Computed values

Within GGA-PBEsol, TiSi2 (Fddd) (C54 cell with b < a < c, [001] tension with full relaxation of lateral and shear stresses) (remark: past the first instability in r2SCAN) is found to have a true stress at 25% elongation of 31.1 GPa and a true stress at 27.5% elongation of 28.9 GPa.
An ordered alloy with aluminum at a site fraction x = 1/16 on the silicon sublattice of Si (Fd-3m) (cell formula Si15Al, SG F-43m, charge 0, shear plane (111), shear direction [11-2], other σij = 0) was studied in r²SCAN, where its τ_true at shear strain γ = 42% equals 7.99 GPa.
SiH3 adsorbed on bare CoSi2(111), ending in a Si-Co-Si trilayer (coverage 0.91 per nm², intact) was studied in rev-vdW-DF2, where its d_min(Si_ads-Co_surf) equals 2.24 angstrom.
A Zn atom (bonded to 4 O; 3.22 Å from the defect) at an O vacancy holding two H (charge +2; as one H on metal and a hydroxyl; the missing O was bonded to 2 In and 2 Zn; nearest metals Zn at 1.9 Å, In at 2.2 Å, In at 2.2 Å, Zn at 2.6 Å and Zn at 3.5 Å) in amorphous indium gallium zinc oxide with an atomic ratio of In:Ga:Zn = 2:1:1 was studied in LAK on r2SCAN geometries (remark: such values missed their lab check; a learned potential made the glass), where its C_Q(⁶⁷Zn) equals 14.4 MHz.
Cp adsorbed on Mo(321) was studied in rev-vdW-DF2, where its d_min(C–Mo), adsorbate C to surface Mo equals 2.29 angstrom and its r_max(C–C), adsorbate-internal bonds equals 1.45 angstrom.
polar orthorhombic (Pca21) Hf0.5Zr0.5O2 ((111) film at +1% biaxial strain, one quasi-random Hf16Zr16O64 cell, uniform polarization reversal through the tetragonal structure) was studied in r²SCAN (remark: not checked against measurements), where its barrier height for polarization switching equals 56.3 meV per formula unit and its spontaneous polarisation along c, taken as half the switched charge equals 49.3 μC/cm2.
A Zn atom (bonded to 4 O at 1.93 to 2.02 Å) in amorphous indium gallium zinc oxide with an atomic ratio of In:Ga:Zn = 5:1:6 (non-defective cell, melt-quench realization 3) was studied in LAK on r2SCAN geometries (remark: such values missed their lab check; a learned potential made the glass), where its C_Q(⁶⁷Zn) equals 15.0 MHz.
A surface Al atom (bonded to 3 O, and to F of the adsorbate; 0.4 Å above the adsorbate-free surface's top heavy atom; one of 2 alike) beside reacted NF3 (split into NO (with O from the slab, with no bond to the surface) and 3 × F (on Al)) on bare α-Al2O3(0001) (coverage 0.73 per nm²) was studied in HSE06 ΔSCF on r2SCAN+rVV10 geometries (remark: its lab check passed, but had no case like this; other products may be lower), where its Al 2p3/2 binding energy shift relative to the substrate peak equals -0.44 eV.
YCuSb2 (P4/nmm) (crystal structure from r2SCAN) was studied in HSE06 + Boltzmann transport with a constant relaxation time (remark: the same calculation in r2SCAN missed its lab check on Hall coefficients for a constant mean free path; the mean Hall coefficient's sign depends on the scattering that is assumed; so anisotropic that a polycrystal's value can lie far from the mean), where its weak-field ordinary Hall coefficient at 295 K with the magnetic field along the a axis equals -7.11 ×10⁻¹⁰ m³/C, its initial slope dρ_H/dB of the ordinary Hall resistivity at 295 K for B ∥ c (negative if electron-like) equals 0.888 ×10⁻¹⁰ m³/C and its direction-averaged ordinary low-field Hall coefficient RH at 295 K (negative for electrons) equals -4.45 ×10⁻¹⁰ m³/C.
Within PBEsol on r2SCAN geometries, Ti on In's site at the I1 stacking fault on (0001) in InN (P63mc) (charge +1) (remark: not checked against measurements) is found to have a dopant segregation energy at the site closest to the fault plane, taken from the side of the polar fault with the lower dopant energy, negative values meaning segregation is favored of 0.049 eV and a dopant segregation energy at the most favorable site near the fault, taken from the side of the polar fault with the lower dopant energy, negative values meaning segregation is favored of 0.008 eV.
The etch step (*O)3Si(OH) + HCl(g) → (*O)3SiCl + H2O(g) (HCl replacing OH) on a-SiO2 surface, OH coverage 4.1 nm⁻² (starting geometry around one Si atom: Si-O bonds of 1.60, 1.63, 1.64 and 1.64 Å, in a cell of 1.45 nm²) was studied in r2SCAN+rVV10 (remark: one patch of a glass that a learned potential made; one site of one small amorphous model; the surface is metastable, as it has a lower form), where its r(Si-Cl) at the TS, bond formed equals 2.57 angstrom, its r(O-H) at the TS, bond formed equals 1.02 angstrom, its interatomic Cl-H distance in the activated complex (bond cleaved by the reaction) equals 1.91 angstrom, its interatomic Si-O distance in the activated complex (bond cleaved by the reaction) equals 1.80 angstrom and its minimum possible magnitude of the TS imaginary frequency equals 172 cm^-1.
The etch reaction ZnF2(s) + H(Me2amd)(g) → ZnF(Me2amd)(g) + HF(g) (Me2amd = N,N'-dimethylacetamidinate) of solid ZnF2 (P42/mnm) was studied in RPBE//r2SCAN+rVV10 (remark: only r2SCAN+rVV10 has a lab check's verdict), where its overall ΔE per removed atom equals 1.31 eV.